1. Cs2TlGa3F12 (space group No. 166): r²SCAN + spin-orbit coupling valence-band spin splitting 0.00 meV, valence-band linear Rashba/Dresselhaus spin-splitting coefficient 0.00 eV Å, CB spin splitting 0.00 meV, spin-splitting parameter α of the conduction band 0.00 eV Å
2. In2O3 (space group No. 160): r²SCAN + spin-orbit coupling valence-band spin splitting 2 meV, CB spin splitting 0.00 meV